Computed values

At the DFT (PBE) level, NiCu2 [I4/mmm] shows an a of 2.538 Å, a unit-cell edge length c of 10.75 Å, a theoretical density of 8.907 g/cm3, an average distance from each atom to its closest neighbor of 2.518 Å, a distance from nickel to the closest atom in its first coordination shell of 2.518 Å and a d_max from Ni to its first coordination shell of 2.538 Å.
At the DFT (PBEsol) level, Cd6As3Bi [R-3m, rhombohedral] shows a cell volume per atom of 25.8 Å³ per atom.
At the DFT (PBE) level, ordered PtSi0.25Ge0.75 [R3, rhombohedral] shows a density of states at the Fermi level of 0.239 states/eV per atom.
According to hybrid DFT (HSE06), SbB5N6 [Amm2, orthorhombic] (remark: doubtful: the step to a band edge, which was taken from another method's bands, may not hold here) has a calculated Eg (direct) of 0.618 eV.